Calculated properties

Li4SeS in P4/mmm by DFT (PBEsol) (remark: doubtful: it includes the strain energy of another functional's geometry) => mixing energy relative to Li2S and Li2Se in the Fm-3m structure 6.435 meV atom⁻¹
HfNb2Zr3C3N3(10-10) surface in P31m, 14.3 Å thick layer by DFT (PBE) => electron work function 3.52 eV
ordered Sn0.5Ge0.5O2(100) surface in Cmmm, 9.7 Å thick layer by hybrid DFT (HSE06) => calculated band-gap energy 2.02 eV
ordered Zr0.25Ti0.75N in Pm-3m, neutral Ti-site vacancy, 32-site supercell by DFT (PBEsol) => mean outward NN displacement Δr around the defect 0.080 angstrom, max. displacement of host atoms 0.096 angstrom